{"compound": "layer of silicon 20 nm thick, doped with 4×10²⁰ cm⁻³ arsenic on a substrate with 1×10¹⁸ cm⁻³ indium and held at 1050 °C for 2 s with the interstitial concentration scaled by a factor of 3", "method": "VASP (LDA)", "dopant drive-in distance [nm]": 5.60, "R_sheet [Ω/sq]": 353, "profile abruptness at X_j [nm/decade]": 0.690, "active surface dopant concentration N_s [10¹⁹ cm⁻³]": 14.0}
{"compound": "20 nm of Si with 1×10²¹ cm⁻³ As on 1×10¹⁷ cm⁻³ Ga, after 0.006 s at 1250 °C", "method": "Our DFT code (PBEsol)", "dopant drive-in distance [nm]": 3.11, "R_sheet [Ω/sq]": 283, "profile abruptness at X_j [nm/decade]": 0.307, "active surface dopant concentration N_s [10¹⁹ cm⁻³]": 22.7}